Simulation summary

| crystal | space group | case | functional | remark | result |
|---|---|---|---|---|---|
| CrP | P63/mmc | - | PBE | - | DOS within ~0.2 eV of E<sub>F</sub> 0.602 states/eV per atom; mean magnitude of the group velocity on the Fermi surface 3.536 10⁵ m/s |
| HfMoN2 | P-3m1 | +0.75% uniaxial strain along [1-100] | optB88-vdW | - | DOS within ~0.2 eV of E<sub>F</sub> 0.329 states/eV per atom |
| ZrTiN2 | P4/mmm | +1% biaxial strain in the (110) plane | PW91 | - | DOS within ~0.2 eV of E<sub>F</sub> 0.422 states/eV per atom; mean magnitude of the group velocity on the Fermi surface 7.208 10⁵ m/s |
| indium suboxide | No. 224 | - | r2SCAN+D4 | - | DOS within ~0.2 eV of E<sub>F</sub> 0.439 states/eV per atom |
| NiIn<sub>3</sub> | No. 194 | - | PBE | - | DOS within ~0.2 eV of E<sub>F</sub> 0.514 states/eV per atom |
| NiAgAl6 | P-6m2 | - | PW91 | - | DOS within ~0.2 eV of E<sub>F</sub> 0.507 states/eV per atom |
| PtGeNi<sub>2</sub>Si<sub>4</sub> | No. 6 | in the PtPdNi<sub>2</sub>Si<sub>4</sub> lattice | LDA | - | DOS within ~0.2 eV of E<sub>F</sub> 0.426 states/eV per atom |
| simple cubic bismuth | - | - | PBE | - | DOS within ~0.2 eV of E<sub>F</sub> 0.578 states/eV per atom |
| W<sub>2</sub>MoGeSi<sub>5</sub> | No. 8 | (001) plane strained biaxially by +0.75% | LDA | doubtful | DOS within ~0.2 eV of E<sub>F</sub> 0.110 states/eV per atom |
| Ga2NP | P3m1 | - | PBEsol | - | DOS within ~0.2 eV of E<sub>F</sub> 0.084 states/eV per atom |
| Mn<sub>2</sub>FePt | No. 123 | - | LAK | - | DOS within ~0.2 eV of E<sub>F</sub> 0.627 states/eV per atom; DOS spin polarization near E<sub>F</sub> -54.98 %; max. atomic spin moment m<sub>s</sub> 4.069 μB |
| arsenic | No. 64 | at 2 GPa | r2SCAN+rVV10 | doubtful: it relaxed to a cell whose proportions differ from the given one's by over 8% | DOS within ~0.2 eV of E<sub>F</sub> 0.025 states/eV per atom |